Computed values

LiCo2AsO6 (space group C2/m) / r2SCAN / calculated bandgap energy: 2.3 eV
alpha-Mg3Bi2 (space group P-3m1) / HSE06 / calculated bandgap energy: 0.2 eV [experiment: Mg3Bi2 (amorphous): optical gap 0.26 eV (film, 85 K, as deposited, unannealed, optical absorption)]
KMg2As2 (space group I4/mmm) / r2SCAN / calculated bandgap energy: 0.0 eV
Be$_{2}$MgSe$_{3}$ (space group Cmc2$_{1}$, No. 36) / HSE06 / calculated bandgap energy: 4.0 eV
Bi$_{8}$Cd$_{9}$La$_{2}$ (space group Pm, No. 6) / r2SCAN / calculated bandgap energy: 0.0 eV
As$_{3}$Hg$_{2}$Li$_{5}$Se$_{12}$ (space group I$\bar{4}$, No. 82) / DD-r2SCANH with spin-orbit coupling / calculated bandgap energy: 2.3 eV
CdMgSn (space group F$\bar{4}$3m, No. 216) / r2SCANh / calculated bandgap energy: 0.0 eV
SrBe2N2 (space group I4/mcm), no spin / r2SCAN / calculated bandgap energy: 2.3 eV
CaMg2CdS4 (space group Pmn21) / r2SCAN / calculated bandgap energy: 3.4 eV
CsLiCdSe2 (space group I-4m2) / HSE06 / calculated bandgap energy: 2.6 eV
yttrium oxytungstate (Y$_{2}$WO$_{6}$) (space group P4$_{2}$/mnm, No. 136) / PBE / calculated bandgap energy: 2.7 eV
KBiTc2O6 (space group R3) / HSE06 / calculated bandgap energy: 2.2 eV
GeRb$_{2}$S$_{3}$ (space group C2/m, No. 12) / PBE / calculated bandgap energy: 2.2 eV
B$_{3}$IrS$_{3}$ (space group R3m, No. 160) / HSE06 / calculated bandgap energy: 2.6 eV
Ag$_{2}$AuBa$_{3}$P$_{3}$ (space group Cmcm, No. 63) / HSE06 / calculated bandgap energy: 0.5 eV
cesium hexafluororhenate(IV) (Cs$_{2}$ReF$_{6}$) (space group P$\bar{3}$m1, No. 164) / HSE06 / calculated bandgap energy: 4.2 eV